Calculated properties

Formula  Space group  System  Method  Remark  Result
amorphous In-Zn oxide (In:Zn = 1:1)  -  O atom (bonded to 2 In and 2 Zn at 1.95 to 2.35 Å), defect-free, quenched sample 6  LAK on r²SCAN geometries  such values missed their lab check; a learned potential made the glass  electric quadrupole coupling constant C_Q of the O-17 nucleus -1.51 MHz
CaF2(111) facet  -  reaction Ca* + 2 F* + C2H6(g) → Ca vacancy + CaF(C2H5)(g) + HF(g) at a top Ca atom (originally bonded to 7 F), surface unit cell of 1.52 nm²  rev-vdW-DF2//r²SCAN+rVV10  r2SCAN+rVV10 missed its lab check on which materials etch  ΔE_overall per atom removed 8.80 eV
monoclinic HfO2  -  In incorporated on the Hf sublattice next to interstitial H, charge -1, spin 1/2, about C1 symmetry, nucleus: In with 7 O at 2.09 to 2.37 Å, part of the defect, 4.22 Å from the atom with the most spin  DD-PBE0 on HSE06 geometries  this charge is never the stable one  indium-115 quadrupole coupling constant eQV_zz/h 132 MHz; site spin magnetisation (Voronoi-cell integration) 0.000 electrons
amorphous In-Ga mixed oxide with a molar In-to-Ga ratio of 2:1  -  In atom (neighbours O at 2.06, 2.06, 2.07 and 2.17 Å; nearest metal Ga at 3.15 Å; 2.32 Å from the defect) at an O vacancy (charge +2; the missing O was bonded to 2 In and 1 Ga; nearest metals Ga at 2.0 Å, In at 2.3 Å, In at 2.6 Å, Ga at 2.9 Å and Ga at 3.7 Å)  HSE06 ΔSCF on r²SCAN geometries  not checked against measurements; a learned potential made the glass; without the cell's charged background, about 0.2 eV higher per unit of positive charge  In 3d core-level binding energy shift relative to the In average in the defect-free film 0.72 eV
Si_S point defect in suspended monolayer 1T-ZrS2  -  -  r²SCAN+rVV10  a carrier spreads over the cell; such values missed their lab check  ε(2-/0) − Ev 1.60 eV; Ec − ε(2-/0) -0.07 eV; Fermi-level position of the 0/-2 charge-state transition, with the vacuum level as zero -5.20 eV
transition state of the gas-phase protolysis Rh(CH2CHCHCH2)Cp + HCl → Rh(CH2CHCHCH2)Cl + CpH  -  reaction path with 2S+1 = 1  ωB97X-D3(BJ)  -  forming H–C bond length 1.82 Å; Mayer bond index for the forming H-C bond 0.14
gaseous SiH2(SiMe3)  -  name: dihydrido(trimethylsilyl)silicon  binary-encounter-Bethe (BEB) theory on G0W0 levels//ωB97X-D3(BJ)  this method missed its lab check  peak electron-impact TICS 18.0 Å²
the reaction Ta(N(CH3)2)4(NH3)* → Ta(N(CH3)2)3(NH3)* + N(CH3)2* on N-terminated ε-TaN(10-11)  -  -  rev-vdW-DF2  -  length of the breaking Ta-N bond in the transition state 2.75 Å; abs(ν_imag) at the TS, rigid slab 55 cm-1; net charge on the adsorbate at the saddle point (Bader partitioning) 0.26 e; ΔZPE‡ (forward) -0.06 eV
complex of one nitrogen vacancy and 2 fluorine atoms near the interface of Si3N4 on the polar surfaces of GaN  -  interface 1, GaN (0001) (Ga face)/amorphous Si3N4, d = 1.2 Å into the Si3N4  HSE06 hybrid DFT  one site in one model; shallow levels aren't counted  q (E_VBM ≤ EF ≤ E_CBM, GaN) 1 e
amorphous In-Ga-Zn oxide (In:Ga:Zn = 10:1:1)  -  In atom (bonded to 5 O; 3.06 Å from the defect) at an O vacancy (charge +2; the missing O was bonded to 4 In; nearest metals In at 2.3 Å, In at 2.5 Å, In at 2.5 Å, In at 3.1 Å and In at 3.6 Å)  HSE06 on r²SCAN geometries  such values missed their lab check, which had only other elements; a learned potential made the glass  ¹¹⁵In nuclear quadrupole coupling constant (C_Q) -351 MHz
MoN  Pnma  interstitial S, minimum-energy configuration, S_N plus kicked-out N, S coordination 6 Mo + 7 N, off-lattice host N, S2(g) as the S reservoir  r2SCAN meta-GGA  not checked against measurements; the defect's cell may have distorted, which slightly raises its energy; the small cell strains the interstitial, raising its energy  solution energy E_sol excluding zero-point energy 3.44 eV; solution energy E_sol including zero-point energy 3.50 eV
gaseous Ge(dmamp)  -  name: (1-dimethylamino-2-methyl-2-propoxo)germanium  binary-encounter-Bethe (BEB) theory on G0W0 levels//ωB97X-D3(BJ)  not checked against measurements  σ_ion (total, electron impact, 8 eV) 0.963 Å²; σ_ion (total, electron impact, 10 eV) 1.75 Å²; σ_ion (total, electron impact, 12 eV) 2.89 Å²; σ_ion (total, electron impact, 15 eV) 5.31 Å²; σ_ion (total, electron impact, 20 eV) 10.7 Å²; σ_ion (total, electron impact, 30 eV) 18.5 Å²